Calculated properties

Al2O3-covered GaN(0001), Ga atom (bonded to 1 H at 1.82 Å and 4 N at 1.98 to 2.06 Å; bonded to the added H; 3.4 Å into the GaN from the interface at the Ga face (0001) of GaN) at interstitial H (charge -1; 2.7 Å into the GaN from the interface at the Ga face (0001) of GaN) in a stack
functional: r²SCAN ΔSCF on HSE06 geometries
remark: atoms' shifts narrowly missed their lab check; one small model of the interface; the glass has partly ordered
core-level Ga 2p binding-energy shift (relative to the mean line inside the GaN without the defect): -0.59 eV

cubic gallium antimonide, Ga antisite on the Sb site (GaSb), charge -2, atom: Ga with 4 Ga at 2.42 to 2.43 Å, part of the defect
functional: HSE06 ΔSCF on r²SCAN geometries
remark: such values missed their lab check, which had only other elements; one k-point can split like atoms by about 0.3 eV
core-level Ga 2p binding-energy shift (relative to the perfect crystal): -1.74 eV